Computed values

GGA-PBEsol run on monoclinic HgCs2Se2 [C2/m] finished: Se-site bond distance averaged over the first neighbor shell = 2.433 Å
SevenNet-0 (machine-learned potential) run on monoclinic W2MoNaSe3 [P2_1/m] finished: shear modulus (VRH average) = 13.72 GPa, Young's modulus E in the Hill approximation = 36.30 GPa, ν_VRH = 0.323, longitudinal wave velocity of the polycrystalline aggregate = 2.564 km s⁻¹, polycrystalline transverse sound velocity = 1.312 km s⁻¹, ΘD (elastic) = 157.3 K
HSE run on monoclinic Cd2PbK2Te4 [C2/m], +2% uniaxial strain along [100] finished: calculated Eg^dir = 1.842 eV, total energy per atom referenced to zero strain = 1.452 meV per atom, uniaxial tensile stress (negative in compression) = 0.697 GPa
SevenNet-l3i5 (machine-learned potential) run on MoAu5 [Cmmm] (remark: not the ground state) finished: shear modulus (VRH average) = 15.63 GPa, Young's modulus E in the Hill approximation = 45.19 GPa, ν_VRH = 0.446, longitudinal wave velocity of the polycrystalline aggregate = 3.106 km s⁻¹, polycrystalline transverse sound velocity = 0.969 km s⁻¹, ΘD (elastic) = 125.5 K
HSE run on tetragonal CuPd8 [I4/mmm] finished: ΔEf = -0.1 eV/atom
PET-OMat-S (machine-learned potential) run on rhombohedral GeBi2Se4 [R-3m], +1.6% biaxial strain in the (0001) plane finished: average volume per atom = 27 Å^3/atom
r2SCAN+SOC run on tetragonal Al2TiLaO6 [P4/mmm] finished: net spin moment = 0.1 Bohr magnetons per atom
PET-OMat-S (machine-learned potential) run on tetragonal Sn8InTlZn6Ba4 [I-42m] (remark: without LO-TO splitting) finished: highest phonon wavenumber at q = 0 (without LO–TO splitting) = 169 1/cm